DFT results

Within r2SCAN meta-GGA, ScHfPd2Al4 (space group No. 38) is found to have a colour CIELAB (L*) of 78, a colour CIELAB (a*) of 0.00, a colour CIELAB (b*) of 4 and a colour CIELAB (C*) of 4.
SrCaMg2Au4 (space group No. 166) was studied in r2SCAN meta-GGA, where its colour CIELAB (L*) equals 83, its colour CIELAB (a*) equals -2, its colour CIELAB (b*) equals 1 and its colour CIELAB (C*) equals 3.
Sr2CaAg3Bi4 (space group No. 115) was studied in r2SCAN+rVV10, where its colour CIELAB (L*) equals 72, its colour CIELAB (a*) equals -3, its colour CIELAB (b*) equals -2 and its colour CIELAB (C*) equals 4.
Within r2SCAN meta-GGA, Zr3IrAl3Si2 (space group No. 189) is found to have a colour CIELAB (L*) of 77, a colour CIELAB (a*) of 4, a colour CIELAB (b*) of 2 and a colour CIELAB (C*) of 4.
perovskite-type TmRh3B was studied in r2SCAN meta-GGA, where its colour CIELAB (L*) equals 79, its colour CIELAB (a*) equals 3, its colour CIELAB (b*) equals -7 and its colour CIELAB (C*) equals 8.
BaZnIn3 (space group No. 119) was studied in r2SCAN meta-GGA, where its colour CIELAB (L*) equals 81, its colour CIELAB (a*) equals 0.00, its colour CIELAB (b*) equals -2 and its colour CIELAB (C*) equals 2.
Ba2Au3Ga6 (space group No. 189) was studied in r2SCAN meta-GGA, where its colour CIELAB (L*) equals 79, its colour CIELAB (a*) equals 3, its colour CIELAB (b*) equals 4 and its colour CIELAB (C*) equals 5.
Within r2SCAN meta-GGA, Ca3Mg8Zn3 (space group No. 71) is found to have a colour CIELAB (L*) of 90, a colour CIELAB (a*) of 0.00, a colour CIELAB (b*) of 4 and a colour CIELAB (C*) of 4.